transition-state theory with Eckart tunneling on ωB97M-V//ωB97X-D3(BJ) gives the gas-phase reaction WH2Cl3 + H2 → WH3Cl2 + HCl (remark: this method missed its lab check on rates; a structure keeps a stray imaginary mode; strong spin-orbit coupling is left out) a base-10 logarithm of the limiting high-pressure rate constant k_∞ in cm³ molecule⁻¹ s⁻¹ at 100 °C of -26.6, a base-10 logarithm of the limiting high-pressure rate constant k_∞ in cm³ molecule⁻¹ s⁻¹ at 200 °C of -23.7, a base-10 logarithm of the limiting high-pressure rate constant k_∞ in cm³ molecule⁻¹ s⁻¹ at 300 °C of -21.7 and a base-10 logarithm of the limiting high-pressure rate constant k_∞ in cm³ molecule⁻¹ s⁻¹ at 400 °C of -20.3.